compound; case; theory; remark; activation barrier relative to the adsorbed reactant [eV]
the reaction Mo(cyclo[CCHCHCHCH])(CH2CHCH2)(CO)2* → Mo(CH2CHCH2)(CO)2* + cyclo[CCHCHCHCH]* on Mo(111); -; r2SCAN+rVV10//rev-vdW-DF2; "the same calculation in rev-vdW-DF2 missed its lab check; the saddle has no imaginary mode on a rigid slab; the barrier may be far too high, as the path may not begin at the reactant's lowest pose"; 0.47
reaction Ru(Me-amd)* → Ru(CH3NC(CH3)NCH2)* + H* on Ru(10-15); Me-amd: N,N'-dimethylacetamidinate; r2SCAN+rVV10//rev-vdW-DF2; the same calculation in rev-vdW-DF2 missed its lab check; 0.61